{"compound": "Ba₂SrTi₃O₉", "space_group": "Amm2, No. 38", "method": "vdW-DF-cx", "theoretical Eg (direct) [eV]": 2.623}
{"compound": "Na₆AsBi", "space_group": "P6̄m2, No. 187", "method": "PBEsol", "bulk modulus K [GPa]": 21}
{"compound": "B₄NAs₃", "space_group": "Pmm2, No. 25", "method": "PET-MAD-S 1.6+D3(BJ) (machine-learned potential)", "formation energy per atom [eV/atom]": 0.0}
{"compound": "ErNi₄B₄", "space_group": "P4₂/n, No. 86", "method": "PBE", "formation energy per atom [eV/atom]": -0.4}
{"compound": "bcc cobalt", "experimental value": "saturation moment per atom 1.41 μB (bcc)", "method": "revPBE", "total magnetic moment per atom [μB per atom]": 1.8}
{"compound": "LiCa₂Ga", "space_group": "Fm3̄m, No. 225", "method": "MACE-MPA-0 (machine-learned potential)", "longitudinal sound velocity vl (polycrystalline) [km s⁻¹]": 4.586, "aggregate shear-wave velocity VS [km s⁻¹]": 2.845, "Debye temperature ΘD from the average sound velocity [K]": 314.6}
{"compound": "ordered Ba₀.₅Sr₀.₅TiO₃", "space_group": "Cm, No. 8", "system": "under uniaxial strain of +1% in the [100] direction", "method": "rigid-ion Morse (force field)", "remark": "doubtful", "strain energy [meV/atom]": 0.947, "tension-positive uniaxial stress [GPa]": 2.386}
{"compound": "MnGaSe₂Cl", "space_group": "P2/m, No. 10", "method": "PBE", "remark": "not the ground state; doubtful: it includes the strain energy of another functional's geometry", "formation energy per atom [eV/atom]": -0.4}
{"compound": "barium iridate", "space_group": "Pm3̄m, No. 221", "method": "PBEsol", "bulk modulus K [GPa]": 184}
{"compound": "In₅Al₂N₇", "space_group": "C2, No. 5", "system": "-1.6% (001) biaxial strain", "method": "PBEsol", "theoretical Eg (direct) [eV]": 0.572}
{"compound": "HfSnS₄", "space_group": "P3̄m1, No. 164", "method": "HSE06", "theoretical VBM–CBM gap [eV]": 1.7}
{"compound": "La₂TiNiO₆", "space_group": "P4/mmm, No. 123", "method": "PBEsol", "atomic volume [Å³ per atom]": 12}
{"compound": "Fe₃PtNi", "space_group": "P4mm, No. 99", "method": "PBEsol", "formation energy per atom [eV/atom]": 0.0}
{"compound": "ZrS", "space_group": "P63/mmc", "experimental value": "ZrS (NaCl type, Fm-3m): band gap 0 eV (a metal, no gap)", "method": "r2SCAN", "theoretical VBM–CBM gap [eV]": 0.0}
{"compound": "Ca2ZrTiO6", "space_group": "Pmm2", "method": "LDA", "remark": "doubtful: it includes the strain energy of another functional's geometry", "formation energy per atom [eV/atom]": -3.5}
{"compound": "Fe₂AlO₄ spinel", "space_group": "Fd3̄m, No. 227", "method": "PBEsol", "formation energy per atom [eV/atom]": -1.8}